First-principles data

At the r²SCAN level, trigonal Ba$_3$InZr$_2$O$_9$ (P$\bar{3}$m1) shows an elastic constant (C11) of 237 GPa, an elastic constant (C12) of 86.9 GPa, an elastic constant (C13) of 95.7 GPa, an elastic constant (C33) of 232 GPa, an elastic constant (C44) of 81.6 GPa and an elastic constant (C14) of -10.2 GPa.

According to r²SCAN, monoclinic Hf$_2$TiNi$_3$PdAs$_4$ (Pm) has an elastic constant (C46) of -2.6 GPa.

According to r²SCAN, Ca2Ru5B4 (Fmmm) has an elastic constant (C44) of 75.4 GPa, an elastic constant (C55) of 73.6 GPa and an elastic constant (C66) of 32.1 GPa.

According to r²SCAN, tetragonal Ti$_2$NiRh$_2$CuAl$_2$ (P$\bar{4}$m2) has an elastic constant (C11) of 301 GPa, an elastic constant (C12) of 92.2 GPa, an elastic constant (C13) of 163 GPa, an elastic constant (C33) of 231 GPa, an elastic constant (C44) of 108 GPa and an elastic constant (C66) of 36.4 GPa.

At the r²SCAN level, triclinic LiPbP$_3$O$_9$ (P$\bar{1}$) shows an elastic constant (C44) of 19.8 GPa, an elastic constant (C55) of 23.5 GPa, an elastic constant (C66) of 30.6 GPa, an elastic constant (C14) of 4.2 GPa, an elastic constant (C15) of 1.1 GPa and an elastic constant (C16) of -19.3 GPa.

At the r²SCAN level, orthorhombic MgTi$_5$Zn$_6$ (Immm) shows an elastic constant (C11) of 155 GPa, an elastic constant (C12) of 92.2 GPa, an elastic constant (C13) of 69.2 GPa, an elastic constant (C22) of 129 GPa, an elastic constant (C23) of 87.0 GPa and an elastic constant (C33) of 153 GPa.

At the r²SCAN level, DyIr2Si2 (I4/mmm) shows an elastic constant (C11) of 338 GPa, an elastic constant (C12) of 150 GPa, an elastic constant (C13) of 107 GPa, an elastic constant (C33) of 321 GPa, an elastic constant (C44) of 109 GPa and an elastic constant (C66) of 157 GPa.

According to r2SCAN+rVV10, monoclinic AgPtTe$_4$ (P2/m) has an elastic constant (C46) of 12.1 GPa.

According to r²SCAN, monoclinic Sr$_4$Pd$_2$Al$_3$ (C2/m) has an elastic constant (C46) of -9.1 GPa.

According to r²SCAN, orthorhombic Lu$_3$RuO$_7$ (Amm2) has an elastic constant (C11) of 316 GPa, an elastic constant (C12) of 129 GPa, an elastic constant (C13) of 85.0 GPa, an elastic constant (C22) of 301 GPa, an elastic constant (C23) of 102 GPa and an elastic constant (C33) of 171 GPa.

According to r2SCAN+rVV10, monoclinic PtN$_2$S$_2$ (C2/m) (remark: elastically unstable) has an elastic constant (C11) of 110 GPa, an elastic constant (C12) of 32.9 GPa, an elastic constant (C13) of 6.2 GPa, an elastic constant (C22) of 109 GPa, an elastic constant (C23) of 6.4 GPa and an elastic constant (C33) of 15.2 GPa.

At the r2SCAN+rVV10 level, C9H14O2 (P21) shows an elastic constant (C46) of -1.9 GPa.